{"formula": "Ta3N5", "sg": "Cmcm", "case": "Sb on Ta's site, on the 8f site with 6 N neighbours at a mean 2.09 Å", "xc": "DD-RSH-CAM", "single stable charge state of the dopant [e]": 0.00}
{"formula": "tellurantimony (antimony(III) telluride)", "case": "As incorporated on the Sb sublattice (AsSb)", "xc": "r2SCAN+rVV10 with HSE06 band edges", "remark": "this method missed its lab check", "single stable charge state of the dopant [e]": 0.00}
{"formula": "cubic dysprosia", "case": "Y incorporated on the Dy sublattice (YDy), Wyckoff 8a site, 6-fold coordinated by O, mean neighbour distance 2.28 Å", "xc": "r2SCAN with HSE06 band edges", "single stable charge state of the dopant [e]": 0.00}
{"formula": "zinc-blende InAs", "sg": "F-43m", "case": "N on As's site", "xc": "r2SCAN+rVV10 with HSE06 band edges", "remark": "this method missed its lab check", "single stable charge state of the dopant [e]": 0.00}
{"formula": "diamond-cubic Ge", "sg": "Fd-3m", "case": "interstitial Pt", "xc": "hybrid DFT (HSE06)", "remark": "a lower state may be missing; a further charge may be stable; this method missed its lab check", "single stable charge state of the dopant [e]": 0.00}
{"formula": "α-germanium telluride", "sg": "#160", "case": "Be incorporated on the Ge sublattice (BeGe)", "xc": "DD-RSH-CAM", "remark": "this method missed its lab check", "single stable charge state of the dopant [e]": 0.00}
{"formula": "2H-tungsten diselenide", "sg": "#194", "case": "S incorporated on the Se sublattice (SSe)", "xc": "DD-RSH-CAM", "single stable charge state of the dopant [e]": 0.00}
{"formula": "ordered InAs₀.₂₅P₀.₇₅", "sg": "#215", "case": "Sb incorporated on the P sublattice (SbP), alloy with ordered site occupancies", "xc": "hybrid DFT (HSE06)", "single stable charge state of the dopant [e]": 0.00}
{"formula": "alpha-germanium selenide", "sg": "#62", "case": "Mg incorporated on the Ge sublattice (MgGe)", "xc": "hybrid DFT (HSE06)", "single stable charge state of the dopant [e]": 0.00}
{"formula": "α-tin monoxide", "case": "Ba incorporated on the Sn sublattice (BaSn)", "xc": "DD-RSH-CAM", "remark": "this method missed its lab check", "single stable charge state of the dopant [e]": 0.00}
{"formula": "3R-MoS2", "sg": "R3m", "case": "W on Mo's site", "xc": "DD-RSH-CAM", "remark": "a further charge may be stable", "single stable charge state of the dopant [e]": 0.00}
{"formula": "ZB gallium arsenide", "case": "Sb incorporated on the As sublattice (SbAs)", "xc": "hybrid DFT (HSE06)", "single stable charge state of the dopant [e]": 0.00}
{"formula": "2H-WS2", "sg": "P63/mmc", "case": "O on S's site", "xc": "hybrid DFT (HSE06)", "single stable charge state of the dopant [e]": 0.00}
{"formula": "CuAu-ordered GaAlAs2", "sg": "P-4m2", "case": "Sc on Al's site, an ordered alloy", "xc": "r2SCAN with HSE06 band edges", "single stable charge state of the dopant [e]": 0.00}
{"formula": "wurtzite cadmium selenide", "case": "Zn incorporated on the Cd sublattice (ZnCd)", "xc": "r2SCAN+rVV10 with HSE06 band edges", "single stable charge state of the dopant [e]": 0.00}
{"formula": "zinc-blende Ge₀.₅Si₀.₅", "sg": "#216", "case": "interstitial O (Oᵢ)", "xc": "DD-RSH-CAM", "remark": "a further charge may be stable; a lower state may be missing; this method missed its lab check", "single stable charge state of the dopant [e]": 0.00}
{"formula": "1T-hafnium disulfide", "case": "O incorporated on the S sublattice (OS)", "xc": "DD-RSH-CAM", "single stable charge state of the dopant [e]": 0.00}
{"formula": "cubic gallium antimonide", "case": "Al incorporated on the Ga sublattice (AlGa)", "xc": "hybrid DFT (HSE06)", "single stable charge state of the dopant [e]": 0.00}
{"formula": "zinc-blende indium phosphide", "case": "Ga incorporated on the In sublattice (GaIn)", "xc": "DD-RSH-CAM", "single stable charge state of the dopant [e]": 0.00}
{"formula": "zinc-blende InSb", "sg": "F-43m", "case": "Al on In's site", "xc": "r2SCAN+rVV10 with HSE06 band edges", "remark": "this method missed its lab check", "single stable charge state of the dopant [e]": 0.00}
{"formula": "hexagonal lanthana", "sg": "#164", "case": "S incorporated on the O sublattice (SO), substitutional site 1a, first coordination shell 6 × La and 6 × O, average site-to-neighbour distance 2.94 Å", "xc": "r2SCAN with HSE06 band edges", "remark": "a further charge may be stable", "single stable charge state of the dopant [e]": 0.00}
{"formula": "ordered In₀.₇₅Al₀.₂₅As", "sg": "#215", "case": "Ga incorporated on the Al sublattice (GaAl), alloy with ordered site occupancies", "xc": "hybrid DFT (HSE06)", "single stable charge state of the dopant [e]": 0.00}
{"formula": "zeta-niobium(V) oxide", "case": "Hf incorporated on the Nb sublattice (HfNb)", "xc": "r2SCAN with HSE06 band edges", "remark": "a further charge may be stable; this method missed its lab check", "single stable charge state of the dopant [e]": -1}
{"formula": "YAG (Y3Al5O12)", "sg": "Ia-3d", "case": "In on Al's site, on the 16a site with 6 O neighbours at a mean 1.92 Å", "xc": "r2SCAN with HSE06 band edges", "single stable charge state of the dopant [e]": 0.00}
{"formula": "ceria (cerium dioxide)", "sg": "#225", "case": "Ta incorporated on the Ce sublattice (TaCe)", "xc": "r2SCAN with HSE06 band edges", "remark": "a further charge may be stable; this method missed its lab check", "single stable charge state of the dopant [e]": 1}
{"formula": "wurtzite gallium nitride", "case": "Y incorporated on the Ga sublattice (YGa)", "xc": "hybrid DFT (HSE06)", "single stable charge state of the dopant [e]": 0.00}
{"formula": "ordered Ge₀.₂₅Si₀.₇₅", "sg": "#115", "case": "C incorporated on the Ge sublattice (CGe), alloy with ordered site occupancies", "xc": "DD-RSH-CAM", "remark": "this method missed its lab check", "single stable charge state of the dopant [e]": 0.00}
{"formula": "free-standing 1T-ZrS₂ monolayer with an S interstitial inside the layer", "xc": "dielectric-dependent range-separated hybrid r2SCAN", "remark": "a further charge may be stable", "one and only stable charge state [e]": 0.00}
{"formula": "zinc-blende GaP", "sg": "F-43m", "case": "In on Ga's site", "xc": "r2SCAN with HSE06 band edges", "single stable charge state of the dopant [e]": 0.00}